| Compound | Space group | Theory | Theoretical band gap [eV] |
|---|---|---|---|
| Al3 Co1 Ni4 Si2 | Amm2, orthorhombic | DFT (LDA) | 0.00 |
| Ag2 Bi1 K4 Sb1 | Amm2, orthorhombic | DFT-HSE06 | 1.50 |